DFT results

Compound  System  Theory  Remark  Result
α-cristobalite SiO2(101) with 4.9 single silanols per nm²  reaction O-TaCl4* + SiH4 → O-TaHCl3* + SiH3Cl (ligand swap with a co-reactant; following O-H* + TaCl5 → O-TaCl4* + HCl; the grafted Ta is bonded to one O and one OH of the surface), 1.63 nm² cell  transition-state theory on HSE06-D3(BJ)//r2SCAN+rVV10  not checked against measurements  log10 of the rate constant in s⁻¹ from the adsorbed state at 300 °C 3.2; log10 of the rate constant in s⁻¹ from the adsorbed state at 400 °C 4.5
clean Si(111)-2x2, adatom model  reaction SiH2Cl2(g) → SiHCl2* + H* (dissociative adsorption; SiHCl2 goes to the Si adatom and H to the Si rest atom) at an adatom and the nearest rest atom (bare Si and bare Si), surface cell area 1.54 nm²  transition-state theory on rev-vdW-DF2//r2SCAN+rVV10  r2SCAN+rVV10 missed its lab check on barriers  log10 of the rate constant in s⁻¹ from the adsorbed state at 800 °C 9.7; log10 of the rate constant in s⁻¹ from the adsorbed state at 1000 °C 10.1